Computed values

Mg₃TaPd₄ (space group P4/mmm); PET-OMat-S (machine-learned potential); arithmetic mean of the Voigt and Reuss shear moduli: 42.88 GPa; E_VRH: 113.5 GPa; C11: 153.9 GPa; C12: 67.00 GPa; C13: 98.01 GPa; C33: 134.7 GPa
Ba₂SrNa (space group F-43m); MACE-MPA-0 (machine-learned potential); arithmetic mean of the Voigt and Reuss shear moduli: 2.11 GPa; E_VRH: 5.82 GPa; C11: 8.58 GPa; C12: 7.95 GPa; C44: 5.61 GPa; Hill-averaged Poisson ratio: 0.381